DFT-LDA run on PdNiCo2 (Pmm2) finished: total magnetic moment per atom = 1.1 Bohr magnetons per atom
r2SCAN meta-GGA run on NbMo3Ir6Co6 (Imm2) finished: mean interatomic distance between niobium and its 12 nearest neighbouring atoms = 2.692 Å